When the (110) surface of Al4NiZn in I41/amd, No. 141 (10.2 Å thick film) is calculated with HSE (remark: doubtful: it includes the strain energy of another functional's geometry), the E_surf is 1.37 J/m².

We ran GGA-PBEsol on the (110) surface of As3Sc2Ti in I4/mmm, No. 139 (10.6 Å thick film) and found that its E_surf is 0.69 J/m².

When the (100) surface of AgBr6Cs2Cu in I4/mmm, No. 139 (11.1 Å thick film) is calculated with HSE, the E_surf is 0.10 J/m².

We ran DFT-LDA on the (001) surface of Au3O4 in P21/c, No. 14 (8.1 Å thick film) (remark: doubtful: it includes the strain energy of another functional's geometry) and found that its E_surf is 1.63 J/m².

We ran r²SCAN+SOC on the (10-10) surface of Ag2In3La3Rh in P-62m, No. 189 (6.5 Å thick film) (remark: doubtful: it includes the strain energy of another functional's geometry) and found that its E_surf is 0.89 J/m².

When the (100) surface of CoP2U in P4/nmm, No. 129 (5.5 Å thick film) is calculated with PBEsol+SOC, the E_surf is 1.88 J/m².

We ran PET-MAD-S 1.6 (machine-learned potential) on the (11-20) surface of AuGeLa in P-6m2, No. 187 (8.8 Å thick film) and found that its E_surf is 1.19 J/m².

When the (11-20) surface of InBSb2 in P3m1 (4.0 Å film) is calculated with GGA-PBEsol, the E_surf is 0.27 J/m².

We ran GGA-PBEsol on the (010) surface of RbLiO in Pnma (8.7 Å film) and found that its E_surf is 0.62 J/m².

We ran HISS on the (110) surface of MgNbCo2 in Fm-3m (4.2 Å film) (remark: doubtful: it includes the strain energy of another functional's geometry) and found that its E_surf is 1.82 J/m².

We ran optB88-vdW on the (111) surface of Pd in Fm-3m (8.9 Å film) and found that its E_surf is 1.67 J/m². Experiment gives Pd (fcc, Fm-3m) a mean surface energy of 2.1 J/m².

When the (11-20) surface of CsPo in P63/mmc, No. 194 (12.4 Å thick film) is calculated with HSEsol (remark: doubtful: it includes the strain energy of another functional's geometry), the E_surf is 0.19 J/m².

We ran GGA-PBEsol on the (11-20) surface of SrIrCuZn in R3m (4.3 Å film) and found that its E_surf is 1.15 J/m².

We ran GGA-PBEsol on the (001) surface of YNi4As2 in P42/mnm (7.5 Å film) and found that its E_surf is 1.79 J/m².

We ran HSE on the (110) surface of Pd2Sc3 in P4/mmm, No. 123 (6.9 Å thick film) (remark: doubtful: it includes the strain energy of another functional's geometry) and found that its E_surf is 1.17 J/m².

We ran PET-OMAD-S (machine-learned potential) on the (100) surface of In3Sr2 in Fdd2, No. 43 (11.3 Å thick film) and found that its E_surf is 0.63 J/m².